MS1 run on NiAs-type TiSe in P63/mmc finished: density of states within about 0.4 eV of the Fermi level = 0.616 states/eV per atom
r2SCAN+rVV10 run on TiPdTe4 in P-3m1, neutral Te-on-Pd antisite, 24-atom cell finished: density of states within about 0.4 eV of the Fermi level = 0.541 states/eV per atom
MACE-MPA-0 (machine-learned potential) run on GeHfN2O in #9 finished: shear modulus (Hill average) = 23.14 GPa, Young's modulus (Hill average) = 59.11 GPa, Poisson's ratio (Hill average) = 0.277, longitudinal speed of sound in a polycrystal = 3.622 km/s, transverse speed of sound in a polycrystal = 2.011 km/s, elastic Debye temperature = 258.7 K
SevenNet-0 (machine-learned potential) run on barium iridium oxide Ba2Ir3O9 in #197, fluorine replacing oxygen (site 1 of 2), on 1 of 18 sublattice sites finished: substitution energy = -1.13 eV
SevenNet-l3i5 (machine-learned potential) run on BaGe7As12 in R-3 finished: energy of formation = -0.15 eV per atom
GGA-PBEsol run on tantalum titanium oxide TaTi2O6 in #136, (001)-oriented surface, d_slab = 17.9 Å finished: electron affinity = 3.68 eV
r²SCAN run on TiPd2 intermetallic in #139, arsenic replacing palladium, on 1 of 18 sublattice sites finished: density of states within about 0.4 eV of the Fermi level = 0.508 states/eV per atom
r²SCAN run on CdGeNa2O4 in #82, neutral germanium antisite on the sodium site (site 1 of 2), 40-atom simulation cell finished: calculated widest gap near the Fermi level = 1.633 eV, calculated gap between filled and empty levels = 0.000 eV
HSE run on A15 CoV3, lithium replacing cobalt, on 1 of 8 sublattice sites finished: density of states within about 0.4 eV of the Fermi level = 0.612 states/eV per atom
GGA-PBEsol run on lithium tantalum niobium oxide Li6TaNbO8 in #2 finished: mean distance from Nb to its 6 nearest neighbours = 1.995 Å
MVS run on platinum silver fluoride PtAgF6 in #148 finished: density of states within about 0.4 eV of the Fermi level = 0.697 states/eV per atom
HSE run on cadmium zinc telluride Cd2Zn5Te7 in #160 finished: calculated widest gap near the Fermi level = 1.797 eV, calculated gap between filled and empty levels = 1.797 eV
GGA-PBEsol run on LaN2OTa in #42, sulfur replacing nitrogen (4-fold site), on 1 of 12 sublattice sites finished: substitution energy = 0.90 eV
HSE run on lanthanum gold sulfide LaAuS2 in #166, (10-10)-oriented surface, d_slab = 7.7 Å finished: calculated band gap = 0.70 eV
r²SCAN run on 4H-AgI in #186, 2D form, 1 layer thick finished: electron affinity = 3.42 eV
r²SCAN run on NiAgCu6 intermetallic in #6 finished: density of states within about 0.4 eV of the Fermi level = 0.418 states/eV per atom